DFT results

rhombohedral HfTaC₂ in No. 166 was studied in DFT-PBEsol, where its calculated density equals 13.82 g/cc, its nearest-neighbor distance averaged over all atoms equals 2.245 Å, its a equals 3.189 Å and its mean Hf-site bond distance (CN = 6) equals 2.286 Å. In the lab, Ta0.5Hf0.5C (alloy, rock salt, Fm-3m) shows a density of 13.6 g/cm³ (X-ray diffraction).

cubic SrCaAlTaO₆ in No. 216 was studied in DFT-PBEsol, where its calculated density equals 6.221 g/cc, its nearest-neighbor distance averaged over all atoms equals 2.067 Å, its a equals 7.724 Å and its mean Al-site bond distance (CN = 6) equals 1.891 Å.

Within DFT-PBE, TiPd6Ge3Si3 in P3m1 (remark: not the ground state) is found to have a calculated density of 7.938 g/cc, a nearest-neighbor distance averaged over all atoms of 2.528 Å, an a of 5.516 Å, a unit-cell edge length c of 7.847 Å and a mean Pd-site bond distance (CN = 10) of 2.683 Å.

Within DFT-PBEsol, LiMoSO in R3m is found to have a calculated density of 5.327 g/cc, a nearest-neighbor distance averaged over all atoms of 2.134 Å, an a of 2.973 Å, a unit-cell edge length c of 18.44 Å and a mean Li-site bond distance (CN = 3) of 1.975 Å.

rhombohedral ordered HgTe₀.₅S₀.₅ in No. 166 was studied in DFT-PBE, where its calculated density equals 9.211 g/cc, its nearest-neighbor distance averaged over all atoms equals 2.887 Å, its a equals 4.115 Å, its unit-cell edge length c equals 20.69 Å and its mean Hg-site bond distance (CN = 6) equals 2.939 Å.

Within DFT-PBE, HfZr3S8 in Pmmm is found to have a calculated density of 4.817 g/cc, a nearest-neighbor distance averaged over all atoms of 2.699 Å, an a of 4.429 Å, a b of 6.245 Å, a unit-cell edge length c of 8.833 Å and a mean S-site bond distance (CN = 4) of 2.707 Å.

zinc blende GaSb in No. 216 (under biaxial strain of -1% in the (001) plane) was studied in DFT-PBEsol, where its calculated density equals 5.633 g/cc, its nearest-neighbor distance averaged over all atoms equals 2.637 Å, its minimum distance from Sb to its nearest neighbors equals 2.637 Å, its longest Sb bond length in the first coordination shell equals 2.637 Å and its out-of-plane strain normal to (001) equals 0.918 %. Measurements on unstrained GaSb (F-43m) find a density of 5.62 g/cm³ (298 K).

Within DFT-PBEsol, low-cristobalite AlPO4 in C2221 is found to have a calculated density of 2.203 g/cc, a nearest-neighbor distance averaged over all atoms of 1.568 Å, an a of 7.188 Å, a b of 7.199 Å, a unit-cell edge length c of 7.106 Å and a minimum Al–neighbor distance d_min of 1.742 Å. When it is measured, the density is 2.28 g/cm³ (orthorhombic (pseudotetragonal), calculated from X-ray cell) and a = 5.01 Å (C30 type, on the paper's own axes).